the reaction cyclo[CH(SiCl)CHCHCHCH]* → cyclo[CH(Si)CHCHCHCH]* + Cl* on Si-terminated C49-TiSi2(021) (axes a < c < b) was studied in rev-vdW-DF2, where its dTS(Cl-Si), breaking bond equals 2.57 Å, its magnitude of the imaginary vibrational wavenumber at the saddle point, slab kept rigid equals 36 cm⁻¹, its net Bader charge of the adsorbate at the transition state equals -1.66 e and its zero-point vibrational energy correction to the forward reaction barrier equals -0.02 eV. Within PBEsol, wurtzite GaN with Sr on 12.5% of the cation sites and Ti on 12.5% of the cation sites (stress-free, one quasi-random Ga36Sr6Ti6N48 cell, uniform polarization reversal through the layered hexagonal structure) (remark: not checked against measurements) is found to have a transition-state energy for polarization switching, relative to the initial polar state of 325.0 meV per formula unit, a ΔE between final and initial polarization states, E_final − E_initial, with dopants kept on their original sites of -2.8 meV per formula unit and a ferroelectric polarization Ps along c, half of the total reversal 2P_s of 123.1 μC cm⁻².